DFT results

When Ca2CdZnSe4 in P4/mmm is calculated with SevenNet-l3i5 (machine-learned potential), the formation energy per atom is -1.17 eV per atom.
When Ba3Mg2HgB3O9F3 in R3 is calculated with HSE06@PBE, the theoretical smallest direct gap is 4.462 eV.
When Mg3PAs in Pmm2 ((001) in-plane biaxial strain of +2%) is calculated with GGA-PBEsol, the strain energy is 6.196 meV/atom and the average in-plane normal stress (+ tensile, − compressive) is 2.138 GPa.
When Li3CuO3 in P42/mnm is calculated with B3LYP, the theoretical smallest direct gap is 3.210 eV.
When zincblende zinc selenide in F-43m is calculated with GGA-PBE (remark: doubtful), the low-frequency dielectric constant is 10.9. Experimentally, it has a static permittivity of 9.2 (zincblende).
When Ti3C2F in P-4m2 (+2.25% [100]/[001] shear strain) is calculated with GGA-PBE, the density of states within about 0.2 eV of the Fermi energy is 0.824 states/eV per atom, the strain energy is 0.735 meV/atom and the σ_shear is 0.870 GPa.
We ran HSE06@PBE on KLiNb2O6 in R32 and found that its theoretical smallest direct gap is 3.841 eV.
When WZrS3Se in P3m1 (-2.4% biaxial strain in the (0001) plane) is calculated with DFT-LDA (remark: doubtful), the density of states within about 0.2 eV of the Fermi energy is 0.183 states/eV per atom.
When La8Te in P-62m (+3% biaxial strain in the (11-20) plane) is calculated with GGA-PBEsol, the strain along the (11-20) plane normal is -2.676 %.
When InCu7O4 in C2/m ((001) in-plane biaxial strain of +1.2%) is calculated with MACE-MPA-0 (machine-learned potential), the cell volume per atom is 14.5 Å³ per atom.
We ran GGA-PBE on Cd2HgS3 in P3m1 (+2% biaxial strain in the (0001) plane) and found that its min. optical phonon freq. at Γ (imag. as negative) is 25.63 1/cm.
We ran Stillinger-Weber (force field) on Zn2STe in P3m1 (at a pressure of 1.5 GPa) and found that its cell volume per atom is 23.9 Å³ per atom.
When half-Heusler ScNiBi in F-43m is calculated with GW (G₀W₀@PBEsol), the theoretical smallest direct gap is 1.084 eV.
We ran SevenNet-0 (machine-learned potential) on GaAlN2 in R3m (R3m chemical order, 12% hetero-pairs) and found that its total energy with respect to the R3m configuration with 38% unlike-atom pairs is 6.074 meV/atom.
When hafnium(IV) nitride in I-43d is calculated with GGA-PBEsol (remark: doubtful), the theoretical smallest direct gap is 1.829 eV. As measured, Hf3N4 (cubic Th3P4 type, I-43d) has a band gap of 1.8 eV (nearly direct; spectroscopy combined with theory, soft X-ray spectroscopy).
We ran DFT-LDA on PbHgS2 in P3m1 and found that its theoretical smallest direct gap is 0.844 eV.